We ran r²SCAN+rVV10 on a free-standing (101) film of 6 cation layers cut from polar orthorhombic (Pmn21) HfO2 (indexed on a 3.4 × 5.1 × 3.8 Å cell, with 1 × (F⁻ added on the positive face and O replaced by F on the negative face) per 26 Å² cell) (remark: not checked against measurements; it may have no barrier to the lower form; only metastable; the k-mesh can miss a band edge) and found that its ionization energy at the positive polar face is 6.93 eV, its IE of the P⁻ face is 6.90 eV, its depth of the conduction band minimum below the vacuum level of the positive polar face is 3.26 eV, its electron affinity χ of the negatively poled surface is 3.23 eV and its calculated band gap E_g (counting any surface states) is 3.7 eV.
When a freestanding ZrO2 membrane with (111) faces and 5 cation layers, derived from the polar oIII polymorph (Pca2_1) (c as polar axis, peroxo groups on both surfaces from 1 additional O per 46 Å² on each) is calculated with one-shot HSE06 on r²SCAN+rVV10 orbitals and geometries (remark: this method missed its lab check; it may have no barrier to the lower form; only metastable; the k-mesh can miss a band edge), the ionisation potential from the bulk valence band maximum at the positively polarised face is 7.28 eV and the bulk-referenced ionization potential of the negatively polarized surface is 9.15 eV.
When an M-phase (P21/c) Hf0.5Zr0.5O2 (110) film with 8 layers of metal ions and vacuum on both sides (Hf planes alternating with Zr planes, H2O coverage: 3 per 38 Å² cell on each face) is calculated with r²SCAN+rVV10 (remark: the same calculation in HSE06 missed its lab check; sensitive to the arrangement of H; the k-mesh can miss a band edge), the ionisation potential from the bulk valence band maximum at the higher-vacuum-level face is 6.22 eV and the ionisation potential from the bulk valence band maximum at the lower-vacuum-level face is 6.11 eV.